Computed values

Q: What does GGA-PBEsol give for MgCe2Si2 in P4/mbm (remark: doubtful: the average over energy may be far from the value at the Fermi level itself, and can even change the other way)?
A: The spin polarization near the Fermi level is 44.72 %.

Task: estimate the r2SCAN meta-GGA result for the AuCu₃Al₂ (001) surface in I4₁/amd (d_slab = 11.5 Å).
Answer: γ_surf 1.81 J/m2

Task: estimate the r2SCAN+rVV10 result for YInBi2 in P4/mmm.
Answer: average DOS within approximately ±0.2 eV of the Fermi level 0.480 states/eV per atom and mean magnitude of the group velocity on the Fermi surface 7.256 10⁵ m/s

Task: estimate the GGA-PBEsol result for FeHgO in C2/m.
Answer: average volume per atom 15.8 A^3/atom

Task: estimate the GGA-PBEsol result for the Co₇Ge₃ (100) surface in C2/m (d_slab = 12.0 Å).
Answer: work function 4.78 eV

Q: What does r2SCAN meta-GGA give for an aluminum dopant on a zinc site (site 1 of 2) in MgCd₃Zn₂O₆ in Pm (1 of 4 replaced)?
A: The cell parameter a is 5.836 Å, the lattice constant b is 3.351 Å, the lattice parameter c is 8.474 Å, the mean dopant-site bond length (CN = 4) is 1.820 Å and the relative variation of the volume per atom is -0.708 %.

Task: estimate the GGA-PBEsol result for a neutral sulfur monovacancy (next to 1 Bi, 2 In and 1 Zn) in ZnBiInS₄ in Imma (28 atoms per supercell).
Answer: theoretical maximum gap around the Fermi energy 0.969 eV and theoretical energy of the lowest unoccupied state relative to the highest occupied state 0.969 eV

Task: estimate the DSH result for Ca3InN3 in P63/m.
Answer: theoretical maximum gap around the Fermi energy 1.782 eV and theoretical energy of the lowest unoccupied state relative to the highest occupied state 1.782 eV

Task: estimate the r2SCAN+rVV10 result for neutral copper in an interstitial position in SnGe₇Se₇Te in Pm (32-atom supercell, referenced to the pure elements).
Answer: E_f 1.08 eV

Q: What does rev-vdW-DF2 give for vanadium disulfide in Cmce?
A: The magnetic moment is 0.24 μB/atom.

Q: What does WC give for Cl substituting for I (site 1 of 2) in a sheet of ZrI2 (1 in 24) (remark: doubtful)?
A: The valence band maximum below the vacuum level is 3.87 eV.

Q: What does r2SCAN+D3(BJ)-ATM give for an arsenic dopant on a nitrogen site (site 4 of 6) in SrMoN₃ in P1 (1 of 18 replaced)?
A: The energy of substitution is 2.56 eV.

Q: What does GGA-PBEsol give for Ti₈AlSb₂ in C2/m?
A: The lowest q = 0 optical phonon frequency ν_opt (minus sign if imaginary) is 92.37 cm-1.

Q: What does HSE06 hybrid DFT give for a vanadium dopant on a hafnium site (site 2 of 2) in Hf₃Pd₄Bi₂Sb₂ in Fmm2 (1 of 9 replaced) (remark: doubtful: the moment doesn't fit the electron count, so bands are partly filled on this k-mesh)?
A: The theoretical energy of the lowest unoccupied state relative to the highest occupied state is 0.000 eV, the cell spin magnetic moment is 1.5 Bohr magnetons and the largest single-site spin moment (m_max) is 2.378 Bohr magnetons.

Q: What does r2SCAN+rVV10 give for KCr₅S₈ in C2/m (remark: not the ground state)?
A: The largest single-site spin moment (m_max) is 2.907 Bohr magnetons.

Task: estimate the r2SCAN meta-GGA result for the wolframite-type magnesium molybdate (001) surface (d_slab = 7.3 Å).
Answer: conduction band minimum below the vacuum level 4.57 eV

Q: What does r2SCAN+rVV10 give for a 2D sheet of Hf₅S₈Se₂ in C2/m (1-layer slab)?
A: The conduction band minimum below the vacuum level is 5.04 eV.

Task: estimate the r2SCAN+D4 result for Sr substituting for Rb in RbAgC2 in P4/mmm (1 in 8).
Answer: energy of substitution -0.69 eV

Q: What does SevenNet-l3i5 (machine-learned potential) give for a tantalum dopant on a scandium site in Sc₂Si₃ in Fdd2 (1 of 12 replaced)?
A: The energy of substitution is 0.62 eV.

Task: estimate the PET-MAD-S 1.6 (machine-learned potential) result for Hf₂Se₃ in P2₁/m.
Answer: Voigt–Reuss–Hill shear modulus 41.44 GPa, Hill-averaged Young's modulus 103.4 GPa, ν (Hill average) 0.247, longitudinal wave speed cL in a polycrystal 3.775 km/s, vt (polycrystal) 2.188 km/s and θD from the mean sound velocity 255.0 K

Task: estimate the HSE06 hybrid DFT result for CdZn5Te6 in P3m1.
Answer: theoretical maximum gap around the Fermi energy 1.845 eV and theoretical energy of the lowest unoccupied state relative to the highest occupied state 1.845 eV

Q: What does LAK give for tungsten in Pm3̄n?
A: The average DOS within approximately ±0.4 eV of the Fermi level is 0.339 states/eV per atom.

Task: estimate the HSE06 hybrid DFT result for CsH₂I in Pmmn.
Answer: theoretical maximum gap around the Fermi energy 5.483 eV and theoretical energy of the lowest unoccupied state relative to the highest occupied state 5.483 eV

Task: estimate the GGA-PBEsol result for a copper dopant on a magnesium site in MgSc₂SnO₆ in R3 (1 of 4 replaced).
Answer: cell spin magnetic moment 1 Bohr magnetons and largest single-site spin moment (m_max) 0.626 Bohr magnetons